formula; system; theory; remark; ε(+1/-1) − E_VBM, a-HfO2 [eV]
H_i point defect near the interface of a-HfO2 on a-SiO2; 0.4 Å into the amorphous SiO2 from interface 2, bonded to 1 O at charge +1, bonded to 1 Si at charge -1; r2SCAN meta-GGA; "one site in one model; not converged with the cell's size; its depth differs with its charge; the same calculation in HSE06 missed its lab check"; 2.81